When the transition state of the gas-phase protolysis CoCp(CO)2 + HCOOH → Co(HCOO)(CO)2 + CpH (triplet path) is calculated with ωB97X-D3(BJ), the H-C distance (forming bond) is 1.38 Å and the H-C Mayer bond order (forming bond) is 0.49.